{"formula": "wurtzite GaN", "case": "Ga-site Co, global-minimum configuration found for each charge state", "xc": "r2SCAN meta-GGA", "remark": "not checked against measurements", "relaxation volume (charge +1, Fermi level at the valence band top) [Å³]": 0.0, "relaxation volume (charge +1, Fermi level at the conduction band bottom) [Å³]": 5.7, "slope of the formation energy with tensile biaxial strain in the (001) plane (charge +1, Fermi level at the valence band top) [meV/%]": -29, "slope of the formation energy with tensile strain under uniaxial stress along [100] (charge +1, Fermi level at the valence band top) [meV/%]": -10}
{"formula": "β-Ga2O3", "case": "Ga-site Na, global-minimum configuration found for each charge state", "xc": "r2SCAN meta-GGA", "remark": "not checked against measurements", "relaxation volume (charge 0) [Å³]": 8.2, "slope of the formation energy with tensile biaxial strain in the (001) plane (charge 0) [meV/%]": -120, "slope of the formation energy with tensile strain under uniaxial stress along [100] (charge 0) [meV/%]": 27}
{"formula": "SiC", "sg": "P63mc, #186", "case": "S_Si at the (4,1) SF on (0001), 4H, Zhdanov sequence towards the Si face, q = 0", "xc": "r2SCAN (VASP)", "relaxation volume (far from the fault) [Å³]": 3.9}
{"formula": "α-Al2O3", "case": "Al-site Ge, global-minimum configuration found for each charge state", "xc": "HSE06 hybrid DFT", "remark": "not checked against measurements", "relaxation volume (charge -1, Fermi level at the valence band top) [Å³]": 12.4, "relaxation volume (charge -1, Fermi level at the conduction band bottom) [Å³]": 4.2, "slope of the formation energy with tensile biaxial strain in the (001) plane (charge -1, Fermi level at the valence band top) [meV/%]": -474, "slope of the formation energy with tensile strain under uniaxial stress along [100] (charge -1, Fermi level at the valence band top) [meV/%]": -166}
{"formula": "rutile SnO2", "case": "Sn-site Si, global-minimum configuration found for each charge state", "xc": "HSE06 hybrid DFT", "remark": "not checked against measurements", "relaxation volume (charge 0) [Å³]": -14.0, "slope of the formation energy with tensile biaxial strain in the (001) plane (charge 0) [meV/%]": 166, "slope of the formation energy with tensile strain under uniaxial stress along [100] (charge 0) [meV/%]": 35}
{"formula": "bixbyite In2O3", "sg": "Ia-3, #206", "case": "O-site vacancy adjacent to O-site N, in the lowest-energy configuration along its migration path", "xc": "HSE06 hybrid DFT", "remark": "a rival form or path lies close; not checked against measurements", "relaxation volume (charge +1, Fermi level at the valence band top) [Å³]": 4.3, "relaxation volume (charge +1, Fermi level at the conduction band bottom) [Å³]": 10.2}
{"formula": "diamond cubic Si", "case": "substitutional Ga impurity adjacent to a substitutional Ga impurity, global-minimum configuration found for each charge state", "xc": "HSE06 hybrid DFT", "relaxation volume (charge 0) [Å³]": 10.0, "slope of the formation energy with tensile biaxial strain in the (001) plane (charge 0) [meV/%]": -77, "slope of the formation energy with tensile strain under uniaxial stress along [110] (charge 0, minimum over orientations) [meV/%]": -73, "slope of the formation energy with tensile strain under uniaxial stress along [110] (charge 0, maximum over orientations) [meV/%]": 2}
{"formula": "m-HfO2", "case": "O-site Br, global-minimum configuration found for each charge state", "xc": "HSE06 hybrid DFT", "remark": "not checked against measurements", "relaxation volume (charge 0) [Å³]": 8.9}
{"formula": "C", "sg": "Fd-3m", "case": "O on C's site, in its lowest form at each charge", "xc": "HSE06 hybrid DFT", "remark": "the spin is unsure", "relaxation volume (charge 0) [Å³]": 4.2, "slope of the formation energy with tensile biaxial strain in the (001) plane (charge 0, minimum over orientations) [meV/%]": -274, "slope of the formation energy with tensile biaxial strain in the (001) plane (charge 0, maximum over orientations) [meV/%]": -99, "slope of the formation energy with tensile strain under uniaxial stress along [110] (charge 0, minimum over orientations) [meV/%]": -155, "slope of the formation energy with tensile strain under uniaxial stress along [110] (charge 0, maximum over orientations) [meV/%]": 57}
{"formula": "cubic Sc2O3", "sg": "Ia-3, #206", "case": "interstitial C atom, in the lowest-energy configuration along its migration path", "xc": "r2SCAN meta-GGA", "remark": "a rival form or path lies close; not checked against measurements", "relaxation volume (charge +4, Fermi level at the valence band top) [Å³]": 17.0, "relaxation volume (charge +4, Fermi level at the conduction band bottom) [Å³]": 22.3}
{"formula": "indium gallium zinc oxide InGaZnO4", "sg": "P2/m, #10", "case": "Ga-site Os, ordered cation arrangement, most stable geometry at each charge q", "xc": "r2SCAN meta-GGA", "remark": "not checked against measurements", "relaxation volume (charge +2, Fermi level at the valence band top) [Å³]": 10.7, "relaxation volume (charge +2, Fermi level at the conduction band bottom) [Å³]": 17.0}
{"formula": "α-Ti", "case": "substitutional Ga impurity", "xc": "RPBE", "remark": "the same calculation in PBEsol missed its lab check", "relaxation volume [Å³]": -3.5, "slope of the formation energy with tensile biaxial strain in the (001) plane [meV/%]": 42, "slope of the formation energy with tensile strain under uniaxial stress along [100] [meV/%]": 13}
{"formula": "tungsten silicide W5Si3", "sg": "I4/mcm, #140", "case": "Si on the W site, the 16k W site", "xc": "r2SCAN meta-GGA", "relaxation volume (192-site supercell) [Å³]": 0.3, "distance from the defect atom to the nearest Si atom [Å]": 2.40, "displacement of the Si defect atom from the center of its site [Å]": 0.42, "Bader charge of the Si defect atom [e]": -0.07}
{"formula": "wurtzite AlN", "case": "Al interstitial, global-minimum configuration found for each charge state", "xc": "DD-r2SCAN", "remark": "not checked against measurements", "relaxation volume (charge 0) [Å³]": 19.1, "slope of the formation energy with tensile biaxial strain in the (001) plane (charge 0) [meV/%]": -69, "slope of the formation energy with tensile strain under uniaxial stress along [100] (charge 0, minimum over orientations) [meV/%]": -62, "slope of the formation energy with tensile strain under uniaxial stress along [100] (charge 0, maximum over orientations) [meV/%]": -6}
{"formula": "CsCl-type RuAl", "case": "Ru-site W", "xc": "r2SCAN meta-GGA", "remark": "not checked against measurements", "relaxation volume [Å³]": 4.5, "slope of the formation energy with tensile biaxial strain in the (001) plane [meV/%]": -66, "slope of the formation energy with tensile strain under uniaxial stress along [100] [meV/%]": -23}
{"formula": "α-quartz GeO2", "case": "Ge-site Al, global-minimum configuration found for each charge state", "xc": "HSE06 hybrid DFT", "remark": "not checked against measurements", "relaxation volume (charge +1, Fermi level at the valence band top) [Å³]": 4.2, "relaxation volume (charge +1, Fermi level at the conduction band bottom) [Å³]": 13.1}
{"formula": "wurtzite ZnO", "case": "interstitial C atom, in the lowest-energy configuration along its migration path", "xc": "HSE06 hybrid DFT", "remark": "a rival form or path lies close; not checked against measurements", "relaxation volume (charge +2, Fermi level at the valence band top) [Å³]": 23.5, "relaxation volume (charge +2, Fermi level at the conduction band bottom) [Å³]": 28.6}
{"formula": "TiSi2", "sg": "Fddd", "case": "P on Si's site, with a the shortest axis and c the longest", "xc": "r2SCAN meta-GGA", "relaxation volume (192-site supercell) [Å³]": -1.6, "distance from the defect atom to the nearest Ti atom [Å]": 2.50, "Bader charge of the P defect atom [e]": -1.16}
{"formula": "B1 MgO", "case": "Mg-site Mn, global-minimum configuration found for each charge state", "xc": "DD-r2SCAN", "remark": "not checked against measurements", "relaxation volume (charge +1, Fermi level at the valence band top) [Å³]": 0.6, "relaxation volume (charge +1, Fermi level at the conduction band bottom) [Å³]": 11.0}
{"formula": "MnP-type NiSi", "sg": "Pnma", "case": "As on Si's site", "xc": "r2SCAN meta-GGA", "remark": "not checked against measurements", "relaxation volume [Å³]": 3.8, "slope of the formation energy with tensile biaxial strain in the (001) plane [meV/%]": -60, "slope of the formation energy with tensile strain under uniaxial stress along [100] [meV/%]": -12}
{"formula": "Ge-I", "case": "interstitial Li atom, global-minimum configuration found for each charge state", "xc": "r2SCAN meta-GGA", "relaxation volume (charge +1, Fermi level at the valence band top) [Å³]": 9.1, "relaxation volume (charge +1, Fermi level at the conduction band bottom) [Å³]": 16.5, "slope of the formation energy with tensile biaxial strain in the (001) plane (charge +1, Fermi level at the valence band top) [meV/%]": -53, "slope of the formation energy with tensile strain under uniaxial stress along [110] (charge +1, Fermi level at the valence band top) [meV/%]": -26}
{"formula": "Cu-Al compound CuAl2", "sg": "I4/mcm, #140", "case": "Cu-site Fe", "xc": "r2SCAN meta-GGA", "remark": "it's magnetic in only some functionals", "relaxation volume (192-site supercell) [Å³]": -1.7, "distance from the defect atom to the nearest Cu atom [Å]": 2.42, "Bader charge of the Fe defect atom [e]": -3.09, "local magnetic moment of the Fe defect atom along the cell's [μB]": 1.44}
{"formula": "Rh-Al compound RhAl", "sg": "Pm-3m, #221", "case": "Cl bound to the Rh vacancy, Cl coordinated by 8 Al and 5 Rh", "xc": "r2SCAN meta-GGA", "remark": "rough, from a coarse k-mesh", "relaxation volume [Å³]": 8.2}
{"formula": "low quartz (SiO2)", "case": "Si-site Be, global-minimum configuration found for each charge state", "xc": "HSE06 hybrid DFT", "remark": "not checked against measurements", "relaxation volume (charge -1, Fermi level at the valence band top) [Å³]": 5.6, "relaxation volume (charge -1, Fermi level at the conduction band bottom) [Å³]": -11.2}